First-principles data

crystal, case, functional, remark, XPS chemical shift of Ti 2p3/2 from the substrate component [eV]
clean (101)-oriented anatase-type TiO2 surface, "surface Ti atom (bonded to 5 O, and to N of the adsorbate; 0.7 Å below the adsorbate-free surface's top heavy atom; one of 2 alike) beside intact adsorbed SiMe2(NMe2)2, surface coverage 0.86 nm⁻²", HSE06 ΔSCF on r2SCAN+rVV10 geometries, "its lab check passed, but had no case like this; less sure, as electrons probably drifted into a level that the hole pulls down; less sure for a transition metal in a compound", -0.13